Calculated properties

compound	system	method	remark	result
Sn_6 cluster on α-cristobalite SiO₂(101) with 4.9 single silanols per nm²	best structure from the search, no reaction with the substrate	rev-vdW-DF2	the same calculation in r2SCAN+rVV10 missed its lab check; the program warned about an electronic state	binding energy per atom against free atoms (positive if bound) 2.75 eV
Nb_3 cluster on an h-BN monolayer	best structure from the search, no reaction with the substrate	rev-vdW-DF2	the same calculation in r2SCAN+rVV10 missed its lab check; the program warned about an electronic state	binding energy per atom against free atoms (positive if bound) 4.22 eV
5-atom Co cluster on CH₃-terminated Si(111), with one CH₃ per top-layer Si atom	best structure from the search, no reaction with the substrate	r²SCAN+rVV10	this method missed its lab check; may include a change of the surface itself; an atom lies within the surface; rests on an intact structure that is metastable against reacting with the surface	binding energy per atom against free atoms (positive if bound) 2.82 eV; energy to split into adsorbed clusters of 3 and 2 atoms -2.55 eV
a 6-atom Ta cluster on bare monoclinic HfO2(-111)	lowest form found, unreacted with the surface	HSE06+D3(BJ)//r²SCAN+rVV10	the same calculation in r2SCAN+rVV10 missed its lab check	binding energy per atom against free atoms (positive if bound) 5.93 eV